Within r2SCAN+rVV10, recoil-free γ-ray resonance absorption by tin-119 in V4SnTe8 (F-43m) is found to have an isomer shift against CaSnO3 or SnO2 (Sn) of 2.14 mm/s.

ordered Mg0.75Cd0.25O (Pmn21) was studied in r2SCAN shifted to the HSE06 gap, where its onset of direct absorption at 1 per μm equals 3.87 eV, its computed onset above band gap equals 0.15 eV, its onset of direct absorption at 10 per μm equals 4.39 eV, its direct absorption at 589 nm equals 0.00 per μm and its efficiency of an ideal solar cell 0.5 μm thick by direct absorption equals 0.1 %.

Bi2NiLa6 (P-62m) was studied in r2SCAN+rVV10, where its mean Bader basin volume (La) equals 29.2 Å³, its mean Bader basin volume (Ni) equals 27.5 Å³ and its mean Bader basin volume (Bi) equals 41.6 Å³.

Within r²SCAN, AlNi4Hf (F-43m) is found to have a volume of 12.6 Å³ per atom.